Calculated properties

| Formula | Symmetry | Case | Method | Energy of formation [eV] |
|---|---|---|---|---|
| beta-diniobium nitride | - | point defect Oᵢ×, 27-atom cell, N-rich | DFT (PBE) | -1.3 |
| MoNbS₈W₂ | #25 | point defect Mo_W× (site 2 of 2), 24-atom cell, from the pure elements | PBE+D3(BJ) | -0.2 |
| BaCa₂OPb | #123 | point defect V_Ba×, 30-atom cell, from the pure elements | revPBE+D3(BJ) | 2.2 |
| cubic double perovskite BYNO | - | point defect Y_Ba×, 30-atom cell, from the pure elements | SevenNet-0 (machine-learned potential) | 1.4 |